Simulation summary

Calculations on Cd(OH)2·H2O (Cm) with r²SCAN+D4 yield a ΔE vs. competing phases of 31 meV atom⁻¹.

With r²SCAN+U, we obtain for Ag2Ni2TiO5 (Pm) a ΔE vs. competing phases of 28 meV atom⁻¹.